First-principles data

C3 Mo1 Ta1 W1 in R3, #146 / DFT (r2SCAN) / heat of formation: -0.25 eV/atom
Ag5 Pd1 in P-62m, #189, with the lattice vectors of Ag5In / DFT (r2SCAN) (remark: without LO-TO splitting) / ω_max(Γ): 144 cm-1
Cd1 Cu2 Se1 Si1 Te3 in Cm, #8 / MACE-MPA-0 (machine-learned potential) / isotropic shear modulus μ (Hill approximation): 19.01 GPa / Hill-averaged Young's modulus: 50.29 GPa / Poisson's ratio (Hill): 0.323 / polycrystalline longitudinal elastic wave velocity v_l: 3.635 km/s / aggregate shear-wave velocity V_S: 1.860 km/s / elastic-constant Debye temperature T_D: 205.4 K
Ca3 Sn1 Te4 in I-42m, #121 / DFT (PBEsol) (remark: without LO-TO splitting) / ω_max(Γ): 185 cm-1
Ca1 N1 Rh1 in P4/mmm, #123 / hybrid DFT (HSE06) / density of states within about 0.2 eV of the Fermi energy: 0.297 states/eV per atom / mean carrier speed at the Fermi energy: 9.101 10⁵ m/s
Pd1 Pt2 in I4/mmm, #139 / hybrid DFT (HSE06) / density of states within about 0.2 eV of the Fermi energy: 1.196 states/eV per atom / mean carrier speed at the Fermi energy: 4.773 10⁵ m/s
Br1 I3 O4 Sc4 in Cm, #8 / r2SCAN+D3(BJ)-ATM / heat of formation: -3.01 eV/atom
Se2 Te2 V1 W1 in P3m1, #156, with the lattice vectors of TaWSe2Te2 / rVV10 / density of states within about 0.2 eV of the Fermi energy: 0.252 states/eV per atom / spin polarization near the Fermi level: -58.64 % / highest spin moment of any atom: 0.917 μ_B